hybrid DFT (HSE06) gives V_As close to the interface of Al₂O₃ and As-terminated GaAs(001) (6.5 Å into the GaAs from interface 1, the upper As-terminated (001) face of GaAs against Al2O3, at a site bonded to 4 Ga) (remark: one site in one model; a metastable level; not converged with the cell's size; this method missed its lab check) a 0/-1 trap level above the GaAs valence band edge of 0.65 eV, a (0/-1) charge transition level below the CBM of GaAs of 0.60 eV, a defect level (0/-1) above EV of a-Al₂O₃ of 4.58 eV and a conduction band minimum of amorphous Al₂O₃ minus the (0/-1) charge transition level of 0.85 eV.